## Pd-Ni-Ag-In compound PdNiAgIn₂ (P3m1), Au-on-Pd substitution (Au_Pd) (next to 6 Ag, 2 In and 3 Ni), 1 of 6 replaced
r2SCAN results
cell parameter a: 4.432 Å
cell length c: 10.86 Å
average distance from the impurity site to the 11 nearest atoms: 2.850 Å
relative change in volume per atom: 0.673 %